[PBEsol] CuTlSe2 (P-4m2, #115) (remark: without LO-TO splitting): highest Γ-point phonon frequency = 191 cm^-1
[r2SCAN+D3(BJ)] AuAsS2 (Pm), on the lattice of AuPS2 (remark: without LO-TO splitting): highest Γ-point phonon frequency = 444 cm^-1
[PET-OMat-S (machine-learned potential)] B19 TiPt (Pmma, #51), ε_[001] = +3%, uniaxial (remark: without LO-TO splitting): highest Γ-point phonon frequency = 239 cm^-1
[PET-MAD-S 1.6 (machine-learned potential)] KAgH2F4 (I422, #97) (remark: without LO-TO splitting): highest Γ-point phonon frequency = 1434 cm^-1
[PBEsol] LaCuRhGe2 (I-4m2, #119) (remark: without LO-TO splitting): highest Γ-point phonon frequency = 231 cm^-1
[r²SCAN] AlB4N5 (I-4m2), at 5 GPa (remark: without LO-TO splitting): highest Γ-point phonon frequency = 1229 cm^-1
[PBEsol] β-diniobium nitride (remark: without LO-TO splitting): highest Γ-point phonon frequency = 599 cm^-1
[HSE06] Ti4TaC4 (I4/m, #87) (remark: without LO-TO splitting): highest Γ-point phonon frequency = 697 cm^-1
[PET-OMat-S (machine-learned potential)] ScPdAs (F-43m, #216) (remark: without LO-TO splitting): highest Γ-point phonon frequency = 224 cm^-1
[PET-OMAD-S (machine-learned potential)] ZnSnO3 (R32) (remark: without LO-TO splitting): highest Γ-point phonon frequency = 641 cm^-1
[r²SCAN] Al2Se2Te (I41md, #109), ε_[100] = -1.5%, uniaxial (remark: without LO-TO splitting): highest Γ-point phonon frequency = 435 cm^-1
[HSE06] MgZrAuAg (F-43m) (remark: without LO-TO splitting): highest Γ-point phonon frequency = 238 cm^-1
[optB88-vdW] CrB-type tantalum monoboride (remark: without LO-TO splitting): highest Γ-point phonon frequency = 560 cm^-1
[r²SCAN] Sn3S (R-3c, #167) (remark: without LO-TO splitting): highest Γ-point phonon frequency = 143 cm^-1
[PBEsol] titanium monosulfide (P-6m2, #187) (remark: without LO-TO splitting): highest Γ-point phonon frequency = 388 cm^-1
[r²SCAN] CdBe3S3Se (Pmm2, #25), ε_[100] = +3%, uniaxial (remark: without LO-TO splitting): highest Γ-point phonon frequency = 599 cm^-1
[PET-OMat-S (machine-learned potential)] LiSrP (R-3m) (remark: without LO-TO splitting): highest Γ-point phonon frequency = 413 cm^-1
[r²SCAN] BaPbF4 (P4/mmm, #123) (remark: without LO-TO splitting): highest Γ-point phonon frequency = 326 cm^-1
[PBEsol] HgSnS2 (R-3m, #166) (remark: without LO-TO splitting): highest Γ-point phonon frequency = 219 cm^-1
[HSEsol] vanadium disilicide (Cmcm, #63), in the TiSi2 lattice (remark: without LO-TO splitting): highest Γ-point phonon frequency = 415 cm^-1
[r²SCAN] Ba2BiTaO6 (C2/m, #12), ε_[001] = +1%, uniaxial (remark: without LO-TO splitting): highest Γ-point phonon frequency = 770 cm^-1
[r²SCAN] Ba3Lu4O9 (R3, #146), sheared by +2.25% between the [1-100] and [0001] axes (remark: without LO-TO splitting): highest Γ-point phonon frequency = 686 cm^-1
[PBEsol] Ba4Y3BiO10 (P1, #1) (remark: without LO-TO splitting): highest Γ-point phonon frequency = 627 cm^-1
[rVV10] Ga2SeTe2 (R-3m, #166), in the Sb2SeTe2 lattice (remark: without LO-TO splitting): highest Γ-point phonon frequency = 157 cm^-1
[PET-MAD-S 1.6 (machine-learned potential)] Rb4MgP2 (R-3m) (remark: without LO-TO splitting): highest Γ-point phonon frequency = 457 cm^-1
[PBEsol] BeGaAlSe4 (I-4), +0.8% biaxial strain in the (001) plane (remark: without LO-TO splitting): highest Γ-point phonon frequency = 491 cm^-1
[PET-OMat-S (machine-learned potential)] Zr4Nb3 (I4/mmm, #139) (remark: without LO-TO splitting): highest Γ-point phonon frequency = 172 cm^-1
[r²SCAN] Cd2MnS3 (P63mc, #186), in the Cd2ZnS3 lattice (remark: without LO-TO splitting): highest Γ-point phonon frequency = 340 cm^-1
[SevenNet-0 (machine-learned potential)] Hg4SeTe3 (R-3m, #166) (remark: without LO-TO splitting): highest Γ-point phonon frequency = 105 cm^-1
[PBEsol] CaAg2In (P4/mmm) (remark: without LO-TO splitting): highest Γ-point phonon frequency = 201 cm^-1
[r²SCAN] Y2GeMoO8 (I-4, #82) (remark: without LO-TO splitting): highest Γ-point phonon frequency = 882 cm^-1
[r²SCAN] ZrIn3 (I4/mmm, #139) (remark: without LO-TO splitting): highest Γ-point phonon frequency = 185 cm^-1